First-principles data

Formula, Space group, Functional, Result
andalusite (Al2O5Si), -, harmonic phonons in HSE06 (as a correction to r²SCAN's), ⟨ω_ph⟩ (HSE06) 526 1/cm; harmonic ZPVE at the HSE06 level 97.8 meV/atom; wavenumber of the softest cell-doubling phonon with the HSE06 hybrid functional (negative when imaginary) 96 1/cm; phonon ω_max (HSE06) 1122 1/cm; per-axis RMS thermal displacement of O atoms at 0 K from HSE06 0.0512 angstrom; HSE06-calculated mean force constant of the oxygen sublattice 351 N/m
Be2Sn2As3P, C2, harmonic phonons in HSE06 (as a correction to r²SCAN's), ⟨ω_ph⟩ (HSE06) 260 1/cm; harmonic ZPVE at the HSE06 level 48.3 meV/atom; wavenumber of the softest cell-doubling phonon with the HSE06 hybrid functional (negative when imaginary) 63 1/cm; phonon ω_max (HSE06) 570 1/cm; HSE06-calculated mean force constant of the tin sublattice 190 N/m; centroid of the Sn partial vibrational density of states (VDOS) in HSE06 144 1/cm
orthorhombic barium yttrium oxide, Pnma, harmonic phonons in HSE06 (as a correction to r²SCAN's), ⟨ω_ph⟩ (HSE06) 275 1/cm; harmonic ZPVE at the HSE06 level 51.2 meV/atom; wavenumber of the softest cell-doubling phonon with the HSE06 hybrid functional (negative when imaginary) 40 1/cm; phonon ω_max (HSE06) 587 1/cm; per-axis RMS thermal displacement of O atoms at 0 K from HSE06 0.058 angstrom; HSE06-calculated mean force constant of the oxygen sublattice 132 N/m
LaWBO6, P21, harmonic phonons in HSE06 (as a correction to r²SCAN's), ⟨ω_ph⟩ (HSE06) 458 1/cm; harmonic ZPVE at the HSE06 level 85.1 meV/atom; wavenumber of the softest cell-doubling phonon with the HSE06 hybrid functional (negative when imaginary) 33 1/cm; phonon ω_max (HSE06) 1500 1/cm; per-axis RMS thermal displacement of W atoms at 0 K from HSE06 0.0298 angstrom
CaLu2O4, Pnma, harmonic phonons in HSE06 (as a correction to r²SCAN's), ⟨ω_ph⟩ (HSE06) 292 1/cm; harmonic ZPVE at the HSE06 level 54.4 meV/atom; wavenumber of the softest cell-doubling phonon with the HSE06 hybrid functional (negative when imaginary) 38 1/cm; phonon ω_max (HSE06) 669 1/cm; per-axis RMS thermal displacement of O atoms at 0 K from HSE06 0.0566 angstrom; HSE06-calculated mean force constant of the oxygen sublattice 161 N/m
monoclinic Cu2Se2SiTe2Zn, C2, harmonic phonons in HSE06 (as a correction to r²SCAN's), ⟨ω_ph⟩ (HSE06) 158 1/cm; harmonic ZPVE at the HSE06 level 29.4 meV/atom; wavenumber of the softest cell-doubling phonon with the HSE06 hybrid functional (negative when imaginary) 45 1/cm; phonon ω_max (HSE06) 408 1/cm; per-axis RMS thermal displacement of Te atoms at 0 K from HSE06 0.0385 angstrom; HSE06-calculated mean force constant of the tellurium sublattice 137 N/m
α-copper(II) orthovanadate, P-1, harmonic phonons in HSE06 (with PBEsol+U's Born charges), ⟨ω_ph⟩ (HSE06) 392 1/cm; harmonic ZPVE at the HSE06 level 72.9 meV/atom; wavenumber of the softest cell-doubling phonon with the HSE06 hybrid functional (negative when imaginary) 30 1/cm; phonon ω_max (HSE06) 1011 1/cm; HSE06-calculated mean force constant of the oxygen sublattice 263 N/m; average O phonon frequency (HSE06) 457 1/cm
monoclinic Lu2Mo4O15, P2_1/c, harmonic phonons in HSE06 (as a correction to r²SCAN's), ⟨ω_ph⟩ (HSE06) 388 1/cm; harmonic ZPVE at the HSE06 level 72.1 meV/atom; wavenumber of the softest cell-doubling phonon with the HSE06 hybrid functional (negative when imaginary) 36 1/cm; phonon ω_max (HSE06) 1028 1/cm; per-axis RMS thermal displacement of O atoms at 0 K from HSE06 0.0652 angstrom; HSE06-calculated mean force constant of the oxygen sublattice 278 N/m
Y3GaO6, Cmc21, harmonic phonons in HSE06 (as a correction to r²SCAN's), ⟨ω_ph⟩ (HSE06) 339 1/cm; harmonic ZPVE at the HSE06 level 63.0 meV/atom; wavenumber of the softest cell-doubling phonon with the HSE06 hybrid functional (negative when imaginary) 64 1/cm; phonon ω_max (HSE06) 696 1/cm; per-axis RMS thermal displacement of O atoms at 0 K from HSE06 0.0546 angstrom; HSE06-calculated mean force constant of the oxygen sublattice 191 N/m
Magnéli phase V5O9, P-1, harmonic phonons in HSE06 (with PBEsol+U's Born charges), ⟨ω_ph⟩ (HSE06) 409 1/cm; harmonic ZPVE at the HSE06 level 76.1 meV/atom; wavenumber of the softest cell-doubling phonon with the HSE06 hybrid functional (negative when imaginary) 83 1/cm; phonon ω_max (HSE06) 907 1/cm; per-axis RMS thermal displacement of V atoms at 0 K from HSE06 0.0367 angstrom; HSE06-calculated mean force constant of the vanadium sublattice 380 N/m
β-dialuminium titanium pentaoxide, Cmcm, harmonic phonons in HSE06 (as a correction to r²SCAN's), ⟨ω_ph⟩ (HSE06) 459.3 1/cm; harmonic ZPVE at the HSE06 level 85.4 meV/atom; wavenumber of the softest cell-doubling phonon with the HSE06 hybrid functional (negative when imaginary) 87 1/cm; upper limit of the HSE06 phonon spectrum 964 1/cm
cubic Ba2O6TeZn, Fm-3m, harmonic phonons in HSE06 (as a correction to r²SCAN's), ⟨ω_ph⟩ (HSE06) 302 1/cm; harmonic ZPVE at the HSE06 level 56.1 meV/atom; wavenumber of the softest cell-doubling phonon with the HSE06 hybrid functional (negative when imaginary) 78 1/cm; phonon ω_max (HSE06) 736 1/cm; per-axis RMS thermal displacement of Ba atoms at 0 K from HSE06 0.0347 angstrom; HSE06-calculated mean force constant of the barium sublattice 117.3 N/m
SrNi4O8, R-3m, harmonic phonons in HSE06 (with PBEsol+U's Born charges), ⟨ω_ph⟩ (HSE06) 430 1/cm; harmonic ZPVE at the HSE06 level 80.0 meV/atom; wavenumber of the softest cell-doubling phonon with the HSE06 hybrid functional (negative when imaginary) 46 1/cm; phonon ω_max (HSE06) 699 1/cm; HSE06-calculated mean force constant of the oxygen sublattice 260 N/m; average O phonon frequency (HSE06) 509 1/cm
trigonal Mg2O3Zn, P-3m1, harmonic phonons in HSE06 (as a correction to r²SCAN's), ⟨ω_ph⟩ (HSE06) 356.6 1/cm; harmonic ZPVE at the HSE06 level 66.3 meV/atom; wavenumber of the softest cell-doubling phonon with the HSE06 hybrid functional (negative when imaginary) 86 1/cm; upper limit of the HSE06 phonon spectrum 692 1/cm
normal spinel manganese gallium oxide, -, "harmonic phonons in HSE06 (as a correction to r²SCAN's, with PBEsol+U's Born charges)", ⟨ω_ph⟩ (HSE06) 364 1/cm; harmonic ZPVE at the HSE06 level 67.7 meV/atom; wavenumber of the softest cell-doubling phonon with the HSE06 hybrid functional (negative when imaginary) 83 1/cm; phonon ω_max (HSE06) 712 1/cm; per-axis RMS thermal displacement of Ga atoms at 0 K from HSE06 0.0359 angstrom; HSE06-calculated mean force constant of the gallium sublattice 275.3 N/m
trigonal Mg4Nb2O9, P-3c1, harmonic phonons in HSE06 (as a correction to r²SCAN's), ⟨ω_ph⟩ (HSE06) 392.4 1/cm; harmonic ZPVE at the HSE06 level 73.0 meV/atom; wavenumber of the softest cell-doubling phonon with the HSE06 hybrid functional (negative when imaginary) 47 1/cm; upper limit of the HSE06 phonon spectrum 825 1/cm